Simulation summary

At the r2SCAN+rVV10 level, BCsSe3Sn (No. 6) shows a heat of formation of -0.62 eV per atom.